Computed values

ωB97M-V//ωB97X-D3(BJ) run on gas-phase dissociative ionization e⁻ + GeH2Me → GeHMe⁺ + H + 2 e⁻ (remark: not checked against measurements) finished: thermochemical threshold at 0 K = 10.65 eV
B2GP-PLYP-D3(BJ)//ωB97X-D3(BJ) run on gas-phase dissociative ionization e⁻ + SiH3(iBu) → SiH2(iBu)⁺ + H + 2 e⁻ (remark: not checked against measurements) finished: thermochemical threshold at 0 K = 10.56 eV
r2SCAN-D4//ωB97X-D3(BJ) run on the gas-phase dissociative electron attachment e⁻ + SiMe3(SH) → SiMe2(SH) + CH3⁻ (remark: not checked against measurements) finished: thermochemical threshold at 0 K = 3.67 eV
CCSD(T)//ωB97X-D3(BJ) run on dissociative electron ionisation of an isolated AsOCl3 molecule into AsCl3⁺, atomic oxygen and 2 outgoing electrons (remark: not checked against measurements) finished: thermochemical threshold at 0 K = 13.49 eV
r2SCAN-D4//ωB97X-D3(BJ) run on O⁻ formation from gaseous OsO3 by electron-induced ion-pair dissociation, leaving OsO2⁺ (remark: not checked against measurements) finished: thermochemical threshold at 0 K = 14.74 eV
B2GP-PLYP-D3(BJ)//ωB97X-D3(BJ) run on the gas-phase dissociative ionization e⁻ + SeH(SH) → Se(SH) + H⁺ + 2 e⁻ (remark: not checked against measurements) finished: thermochemical threshold at 0 K = 16.32 eV
ωB97M-V//ωB97X-D3(BJ) run on the gas-phase ion-pair formation e⁻ + Si(OEt)4 → Si(OEt)3⁺ + OEt⁻ + e⁻ (remark: not checked against measurements) finished: thermochemical threshold at 0 K = 9.50 eV
ωB97M-V//ωB97X-D3(BJ) run on gas-phase Ru(CO)4⁺ production via e⁻ + Ru(C2H4)(CO)4 → Ru(CO)4⁺ + C2H4 + 2e⁻ (remark: not checked against measurements; far from the other functionals) finished: thermochemical threshold at 0 K = 8.38 eV